PBE predicts that PtIrPd2Ge2Si2 (space group Pm) (remark: doubtful: it includes the strain energy of another functional's geometry) has a formation energy referenced to the Pm phases of PtPd3Ge2Si2 and PtIr3Ge2Si2 of -10.67 meV per atom.